crystal  system  theory  density of states within about 0.4 eV of the Fermi energy [states/eV per atom]
B2 NiGa  neutral nickel vacancy (V_Ni), 32-atom cell  PBE  0.481